Computed values

| formula | space group | system | theory | strain energy per atom [meV per atom] | average in-plane stress (tensile positive) [GPa] |
|---|---|---|---|---|---|
| Y3TlZnP4 | P-43m | -0.8% biaxial strain in the (001) plane | WC | 0.677 | -0.491 |